Calculated properties

formula & case & functional & remark & result \\
\hline
amorphous Ga-Zn mixed oxide with a molar Ga-to-Zn ratio of 1:2 & O atom (bonded to 4 Zn; 2.60 Å from the defect) at an O vacancy (charge +2; the missing O was bonded to 1 Ga and 2 Zn; nearest metals Zn at 1.9 Å, Ga at 2.2 Å, Zn at 2.6 Å, Ga at 3.2 Å and Ga at 3.9 Å) & DFT-r2SCAN & not checked against measurements; a learned potential made the glass; includes a lasting rearrangement of the glass; without the cell's charged background, about 0.2 eV higher per unit of positive charge; with the core hole its sign may differ & O 1s binding energy shift in the initial-state approximation, relative to the O mean in the pristine film 0.08 eV; initial-state O 1s core-level shift (CLS) from the same atom's binding energy in the pristine structure 0.30 eV \\
amorphous Ga-Zn oxide (Ga:Zn = 1:1) & O atom (bonded to 2 Ga and 1 Zn; 2.42 Å from the defect) at interstitial H (charge -1; as a hydroxyl; nearest metals Zn at 2.5 Å, Zn at 2.6 Å, Zn at 3.0 Å, Ga at 3.0 Å and Zn at 3.2 Å) & DFT-r2SCAN & not checked against measurements; a learned potential made the glass; metals trap two of the electrons; without the cell's charged background, about 0.2 eV higher per unit of positive charge; with the core hole its sign may differ & O 1s binding energy shift in the initial-state approximation, relative to the O mean in the pristine film 0.02 eV; initial-state O 1s core-level shift (CLS) from the same atom's binding energy in the pristine structure 0.09 eV \\
amorphous In-Zn mixed oxide with a molar In-to-Zn ratio of 1:1 & O atom (neighbours Zn at 1.91 Å (which has 4 O), In at 2.12 Å (5 O), In at 2.13 Å (6 O), In at 2.52 Å (4 O); 3.52 Å from the defect) at an O vacancy holding one H (charge -1; as H on metal; the missing O was bonded to 3 In; nearest metals In at 2.1 Å, In at 2.2 Å, In at 2.3 Å, Zn at 3.1 Å and Zn at 3.2 Å) & DFT-r2SCAN & not checked against measurements; a learned potential made the glass; it may ionize in a larger cell; metals trap two of the electrons, and in HSE06 such forms are almost never as stable as charge +1; without the cell's charged background, about 0.2 eV higher per unit of positive charge; with the core hole its sign may differ & O 1s binding energy shift in the initial-state approximation, relative to the O mean in the pristine film -0.23 eV; initial-state O 1s core-level shift (CLS) from the same atom's binding energy in the pristine structure -0.69 eV \\
amorphous In-Zn mixed oxide with a molar In-to-Zn ratio of 1:3 & O atom (bonded to 1 In and 3 Zn; 2.81 Å from the defect) at an O vacancy with one H 4.1 Å away (charge -1; as H on metal; the missing O was bonded to 1 In and 3 Zn; the metals nearest to the vacant site are In at 1.4 Å, Zn at 1.8 Å, Zn at 2.1 Å, Zn at 2.7 Å and Zn at 3.3 Å) & DFT-r2SCAN & not checked against measurements; a learned potential made the glass; it may ionize in a larger cell; metals trap two of the electrons, and in HSE06 such forms are almost never as stable as charge +1; without the cell's charged background, about 0.2 eV higher per unit of positive charge; with the core hole its sign may differ & O 1s binding energy shift in the initial-state approximation, relative to the O mean in the pristine film 0.19 eV; initial-state O 1s core-level shift (CLS) from the same atom's binding energy in the pristine structure 0.21 eV \\
amorphous In-Ga mixed oxide with a molar In-to-Ga ratio of 1:1 & O atom (bonded to 1 In and 2 Ga; 2.97 Å from the defect) at an O vacancy holding one H (charge +1; as H on metal; the missing O was bonded to 1 In and 2 Ga; nearest metals Ga at 1.6 Å, In at 2.1 Å, Ga at 2.1 Å, In at 3.5 Å and Ga at 3.7 Å) & DFT-r2SCAN & not checked against measurements; a learned potential made the glass; without the cell's charged background, about 0.2 eV higher per unit of positive charge; with the core hole its sign may differ & O 1s binding energy shift in the initial-state approximation, relative to the O mean in the pristine film 0.49 eV; initial-state O 1s core-level shift (CLS) from the same atom's binding energy in the pristine structure 0.33 eV \\
amorphous In-Zn oxide (In:Zn = 2:1) & O atom (bonded to 2 In and 2 Zn; 2.86 Å from the defect) at an O vacancy holding one H (charge -1; as H on metal; the missing O was bonded to 2 In and 1 Zn; nearest metals In at 1.4 Å, In at 2.0 Å, Zn at 3.1 Å, Zn at 3.2 Å and In at 3.7 Å) & DFT-r2SCAN & not checked against measurements; a learned potential made the glass; metals trap two of the electrons, and in HSE06 such forms are almost never as stable as charge +1; includes a lasting rearrangement of the glass; without the cell's charged background, about 0.2 eV higher per unit of positive charge; with the core hole its sign may differ & O 1s binding energy shift in the initial-state approximation, relative to the O mean in the pristine film -0.25 eV; initial-state O 1s core-level shift (CLS) from the same atom's binding energy in the pristine structure -0.09 eV \\
amorphous In-Ga mixed oxide with a molar In-to-Ga ratio of 1:5 & O atom (bonded to 2 In and 1 Ga; 3.41 Å from the defect) at an O vacancy (charge +2; the missing O was bonded to 1 In and 2 Ga; nearest metals Ga at 2.1 Å, In at 2.3 Å, Ga at 3.1 Å, Ga at 3.5 Å and In at 3.6 Å) & DFT-r2SCAN & not checked against measurements; a learned potential made the glass; without the cell's charged background, about 0.2 eV higher per unit of positive charge; with the core hole its sign may differ & O 1s binding energy shift in the initial-state approximation, relative to the O mean in the pristine film -0.01 eV; initial-state O 1s core-level shift (CLS) from the same atom's binding energy in the pristine structure 0.40 eV \\
amorphous In-Ga-Zn-O (In:Ga:Zn = 1:4:1) & O atom (bonded to 1 Ga and 2 Zn; 2.83 Å from the defect) at interstitial H (charge -1; as a hydroxyl; nearest metals Zn at 2.4 Å, Ga at 2.5 Å, Zn at 2.6 Å, Ga at 2.6 Å and In at 3.1 Å) & DFT-r2SCAN & not checked against measurements; a learned potential made the glass; metals trap two of the electrons, and in HSE06 such forms are almost never as stable as charge +1; includes a lasting rearrangement of the glass; without the cell's charged background, about 0.2 eV higher per unit of positive charge; with the core hole its sign may differ & O 1s binding energy shift in the initial-state approximation, relative to the O mean in the pristine film -0.50 eV; initial-state O 1s core-level shift (CLS) from the same atom's binding energy in the pristine structure -0.06 eV \\
amorphous In-Ga-Zn-O (In:Ga:Zn = 3:1:1) & O atom (bonded to 2 Ga; to 2 In and 1 Ga without the defect; 3.73 Å from the defect) at interstitial H (charge -1; as a hydroxyl; nearest metals Zn at 2.4 Å, Zn at 2.7 Å, In at 2.7 Å, In at 2.9 Å and In at 2.9 Å) & DFT-r2SCAN & not checked against measurements; a learned potential made the glass; metals trap two of the electrons, and in HSE06 such forms are almost never as stable as charge +1; includes a lasting rearrangement of the glass; without the cell's charged background, about 0.2 eV higher per unit of positive charge; with the core hole its sign may differ & O 1s binding energy shift in the initial-state approximation, relative to the O mean in the pristine film -0.51 eV; initial-state O 1s core-level shift (CLS) from the same atom's binding energy in the pristine structure -0.73 eV \\
amorphous Ga-Zn mixed oxide with a molar Ga-to-Zn ratio of 1:5 & O atom (bonded to 4 Zn; 3.11 Å from the defect) at interstitial H (charge +1; as a hydroxyl; nearest metals Zn at 2.5 Å, Zn at 2.5 Å, Ga at 2.7 Å, Zn at 2.9 Å and Zn at 3.3 Å) & DFT-r2SCAN & not checked against measurements; a learned potential made the glass; without the cell's charged background, about 0.2 eV higher per unit of positive charge; with the core hole its sign may differ & O 1s binding energy shift in the initial-state approximation, relative to the O mean in the pristine film 0.64 eV; initial-state O 1s core-level shift (CLS) from the same atom's binding energy in the pristine structure 0.07 eV \\
amorphous In-Ga-Zn-O (In:Ga:Zn = 2:1:1) & O atom (bonded to 1 In, 1 Ga and 2 Zn; 3.37 Å from the defect) at an O vacancy holding one H (charge -1; as H on metal; the missing O was bonded to 1 In, 1 Ga and 1 Zn; nearest metals Zn at 1.5 Å, Ga at 1.8 Å, In at 2.0 Å, Ga at 2.7 Å and Zn at 3.5 Å) & DFT-r2SCAN & not checked against measurements; a learned potential made the glass; the structure isn't a minimum in HSE06; it may ionize in a larger cell; metals trap two of the electrons, and in HSE06 such forms are almost never as stable as charge +1; without the cell's charged background, about 0.2 eV higher per unit of positive charge; with the core hole its sign may differ & O 1s binding energy shift in the initial-state approximation, relative to the O mean in the pristine film -0.34 eV; initial-state O 1s core-level shift (CLS) from the same atom's binding energy in the pristine structure 0.00 eV \\
amorphous form of In2O3 & O atom (neighbours In at 2.05 Å (which has 5 O), In at 2.07 Å (5 O), In at 2.09 Å (6 O)), no defects, quench #6 & DFT-r2SCAN & not checked against measurements; a learned potential made the glass & O 1s binding energy shift in the initial-state approximation, relative to the O mean in the pristine film -0.49 eV \\